First-principles data

compound & space group & theory & remark & result \\
\hline
Mg$_{2}$Y & I4$_{1}$/amd & SevenNet-0 (machine-learned potential) & - & arithmetic mean of the Voigt and Reuss shear moduli 9.28 GPa; E$_{VRH}$ 25.73 GPa; elastic stiffness constant C$_{11}$ 41.78 GPa; elastic stiffness constant C$_{12}$ 37.97 GPa; elastic stiffness constant C$_{13}$ 34.19 GPa; elastic stiffness constant C$_{33}$ 44.13 GPa \\
CuC$_{4}$N$_{3}$ & Ima2 & SevenNet-0+D3(BJ) (machine-learned potential) & doubtful: it relaxed to a cell whose proportions differ from the given one's by over 8% & arithmetic mean of the Voigt and Reuss shear moduli 7.00 GPa; E$_{VRH}$ 19.24 GPa; highest Γ-point phonon frequency of the simulation cell 2287 cm^-1; Hill-averaged Poisson ratio 0.375 \\
Mg$_{2}$ZnCdS$_{4}$ & Cm & SevenNet-0 (machine-learned potential) & - & arithmetic mean of the Voigt and Reuss shear moduli 21.81 GPa; E$_{VRH}$ 58.01 GPa; highest Γ-point phonon frequency of the simulation cell 320.5 cm^-1; E$_{mix}$ (ref. MgZnS$_{2}$ and MgCdS$_{2}$, both P1) 6.574 meV per atom; Hill-averaged Poisson ratio 0.330; longitudinal wave velocity of the polycrystalline aggregate 5.190 km s⁻¹ \\
KNa2Ga3Te6 & C2/m & PET-MAD-S 1.6 (machine-learned potential) & - & arithmetic mean of the Voigt and Reuss shear moduli 7.33 GPa; E$_{VRH}$ 20.52 GPa; highest Γ-point phonon frequency of the simulation cell 176.2 cm^-1; Hill-averaged Poisson ratio 0.399; longitudinal wave velocity of the polycrystalline aggregate 2.929 km s⁻¹; polycrystalline shear wave velocity 1.202 km s⁻¹ \\
Mg$_{3}$Ir$_{2}$RhGa$_{3}$ & P$\bar{6}$2m & PET-OMAD-S (machine-learned potential) & - & arithmetic mean of the Voigt and Reuss shear moduli 46.44 GPa; E$_{VRH}$ 124.1 GPa; elastic stiffness constant C$_{11}$ 206.6 GPa; elastic stiffness constant C$_{12}$ 110.5 GPa; elastic stiffness constant C$_{13}$ 101.5 GPa; elastic stiffness constant C$_{33}$ 134.1 GPa \\
Hf4AuGeN2 & P-6m2 & MACE-MPA-0 (machine-learned potential) & - & arithmetic mean of the Voigt and Reuss shear moduli 57.66 GPa; E$_{VRH}$ 153.3 GPa; elastic stiffness constant C$_{11}$ 208.5 GPa; elastic stiffness constant C$_{12}$ 96.00 GPa; elastic stiffness constant C$_{13}$ 128.3 GPa; elastic stiffness constant C$_{33}$ 239.6 GPa \\
TiNiAl2 & P3m1 & PET-OMat-S (machine-learned potential) & - & arithmetic mean of the Voigt and Reuss shear moduli 50.32 GPa; E$_{VRH}$ 131.3 GPa; elastic stiffness constant C$_{11}$ 156.6 GPa; elastic stiffness constant C$_{12}$ 80.22 GPa; elastic stiffness constant C$_{13}$ 76.94 GPa; elastic stiffness constant C$_{33}$ 240.5 GPa \\
Mg$_{2}$GeSi$_{2}$O$_{8}$ & C2/m & rigid-ion Morse (force field) & - & arithmetic mean of the Voigt and Reuss shear moduli 82.91 GPa; E$_{VRH}$ 207.1 GPa; Hill-averaged Poisson ratio 0.249; longitudinal wave velocity of the polycrystalline aggregate 8.154 km s⁻¹; polycrystalline shear wave velocity 4.714 km s⁻¹; θ$_{D}$ from the mean sound velocity 712.5 K \\
CdHg$_{3}$S$_{2}$Te$_{2}$ & R3m & PBEsol & - & arithmetic mean of the Voigt and Reuss shear moduli 13.94 GPa; E$_{VRH}$ 38.10 GPa; elastic stiffness constant C$_{11}$ 70.15 GPa; elastic stiffness constant C$_{12}$ 36.78 GPa; elastic stiffness constant C$_{13}$ 33.67 GPa; elastic stiffness constant C$_{33}$ 79.73 GPa \\
Ca$_{3}$HfTi$_{2}$Ir$_{3}$Ga$_{3}$ & Imm2 & PET-OMat-S+D3(BJ) (machine-learned potential) & - & arithmetic mean of the Voigt and Reuss shear moduli 50.24 GPa; E$_{VRH}$ 133.7 GPa; highest Γ-point phonon frequency of the simulation cell 311.8 cm^-1; E$_{mix}$ (ref. CaTiIrGa and CaHfIrGa, both F$\bar{4}$3m) -1.500 meV per atom; Hill-averaged Poisson ratio 0.330; longitudinal wave velocity of the polycrystalline aggregate 4.488 km s⁻¹ \\
Ti$_{3}$MnCo$_{4}$ & Im$\bar{3}$m & PET-OMat-S (machine-learned potential) & - & arithmetic mean of the Voigt and Reuss shear moduli 74.29 GPa; E$_{VRH}$ 191.4 GPa; highest Γ-point phonon frequency of the simulation cell 294.2 cm^-1; E$_{mix}$ (ref. TiCo and MnCo, both Pm$\bar{3}$m) -38.49 meV per atom; Hill-averaged Poisson ratio 0.288; longitudinal wave velocity of the polycrystalline aggregate 5.973 km s⁻¹ \\
Y6SiS5 & C2/m & PET-OMat-S (machine-learned potential) & - & arithmetic mean of the Voigt and Reuss shear moduli 44.24 GPa; E$_{VRH}$ 113.0 GPa; Hill-averaged Poisson ratio 0.277 \\
Ta$_{2}$MoFe & Fm$\bar{3}$m & PET-OMat-S (machine-learned potential) & - & arithmetic mean of the Voigt and Reuss shear moduli 99.57 GPa; E$_{VRH}$ 259.6 GPa; elastic stiffness constant C$_{11}$ 397.4 GPa; elastic stiffness constant C$_{12}$ 131.4 GPa; elastic stiffness constant C$_{44}$ 81.90 GPa; Hill-averaged Poisson ratio 0.303 \\
FrLuS$_{2}$ & R$\bar{3}$m & PBEsol & - & arithmetic mean of the Voigt and Reuss shear moduli 29.61 GPa; E$_{VRH}$ 73.55 GPa; elastic stiffness constant C$_{11}$ 87.56 GPa; elastic stiffness constant C$_{12}$ 23.13 GPa; elastic stiffness constant C$_{13}$ 26.30 GPa; elastic stiffness constant C$_{33}$ 102.4 GPa \\
BiYO$_{3}$ & Pna2$_{1}$ & MACE-MPA-0 (machine-learned potential) & - & arithmetic mean of the Voigt and Reuss shear moduli 41.91 GPa; E$_{VRH}$ 107.6 GPa; highest Γ-point phonon frequency of the simulation cell 542.9 cm^-1; Hill-averaged Poisson ratio 0.284; longitudinal wave velocity of the polycrystalline aggregate 4.388 km s⁻¹; polycrystalline shear wave velocity 2.412 km s⁻¹ \\
Fe$_{4}$PdNi$_{7}$ & Cmmm & PET-OMat-S (machine-learned potential) & - & arithmetic mean of the Voigt and Reuss shear moduli 69.74 GPa; E$_{VRH}$ 183.3 GPa; highest Γ-point phonon frequency of the simulation cell 281.7 cm^-1; E$_{mix}$ (ref. Fe$_{5}$Ni$_{7}$ and Pd$_{5}$Ni$_{7}$, both Cmmm) -2.805 meV per atom; Hill-averaged Poisson ratio 0.314; longitudinal wave velocity of the polycrystalline aggregate 5.372 km s⁻¹ \\